crystal	system	theory	remark	energy of the equally strained parent crystal relative to the unstrained bulk monoclinic (P21/c) phase [meV per cation]
freestanding (100)-oriented tetragonal ZrO2 (P42/nmc) thin film with a thickness of 8 cation layers	Miller indices referred to a 3.6 × 3.6 × 5.2 Å cell, under -1.5% biaxial strain, clean surfaces	r2SCAN+rVV10	not checked against measurements	75.8
slab model of the orthorhombic Pca21 HfO2 (111) surface (free-standing, 5 cation layers)	biaxially strained by -1.5%, bare surfaces, polar axis [001]	one-shot HSE06 on r2SCAN+rVV10 orbitals and geometries	not checked against measurements	95.1
slab model of the orthorhombic Pca21 Hf0.5Zr0.5O2 (100) surface (free-standing, 6 cation layers)	polarization along c, alternating Hf/Zr cation planes, biaxially strained by +3%, bare surfaces	HSE06 on r2SCAN+rVV10 geometries	not checked against measurements	153.5